DFT results

Compound & Symmetry & Case & Functional & Remark & Result \\
\hline
SnSiO4 & Cmmm & -2% biaxial strain in the (001) plane & PET-OMat-S (machine-learned potential) & - & elastic strain energy 10.20 meV per atom; average of the two in-plane principal stresses (tension taken as positive) -8.301 GPa \\
MoTe2 & - & sheet, -1.6% uniaxial strain in its plane, at right angles to a shortest lattice vector & Stillinger-Weber (force field) & - & softest optical mode frequency at q = 0 (negative if unstable) 116.6 cm-1 \\
CaHgSn2 & P4/mmm & - & PBEsol+D3(BJ) & doubtful & avg. Fermi velocity v$_{F}$ 6.661 10⁵ m/s \\
NaAgO & P42/mmc & - & GGA-PBE & doubtful: it includes the strain energy of another functional's geometry & relative energy vs. F$\bar{4}$3m ordering -10.56 meV per atom \\